Computed values

At the HSE06 level, interstitial O in monoclinic ZrO2 [P21/c] (charge -1, spin 1/2, about C1 symmetry, nucleus: Zr with 8 O at 2.07 to 2.36 Å, 2.21 Å from the atom with the most spin) (remark: this charge is never the stable one; the isotropic part is numerically unsure by about 3 MHz; the isotropic part lacks core polarization) shows an A(⁹¹Zr) principal value (smallest in magnitude) of 11.7 MHz, an intermediate-magnitude principal value of the ⁹¹Zr hyperfine tensor of 12.5 MHz and an A(⁹¹Zr) principal value (largest in magnitude) of 13.5 MHz.
At the HSE06 level, a hafnium monovacancy in ordered Hf0.5Zr0.5O2 [Pc, no. 7] (polar orthorhombic phase, Hf and Zr in alternate (001) planes, charge -1, spin 1/2, about C1 symmetry, nucleus: Zr with 7 O at 2.07 to 2.42 Å, 3.26 Å from the atom with the most spin) (remark: the state is in doubt; the isotropic part is numerically unsure by about 3 MHz; the isotropic part lacks core polarization) shows an A(⁹¹Zr) principal value (smallest in magnitude) of 3.18 MHz, an intermediate-magnitude principal value of the ⁹¹Zr hyperfine tensor of 3.31 MHz and an A(⁹¹Zr) principal value (largest in magnitude) of 3.52 MHz.